DFT results

* IrAl [Pm-3m], P trapped at a vacancy of Ir: RPBE on rescaled r2SCAN geometries (remark: not checked against measurements; the real crystal is probably full of vacancies, unlike this ideal one; the small cell strains the interstitial, raising its energy) common logarithm of the vacancy content per matrix atom that puts half of the P in P–vacancy complexes at 100 °C -47.3, common logarithm of the vacancy content per matrix atom that puts half of the P in P–vacancy complexes at 400 °C -26.3, common logarithm of the vacancy content per matrix atom that puts half of the P in P–vacancy complexes at 800 °C -16.6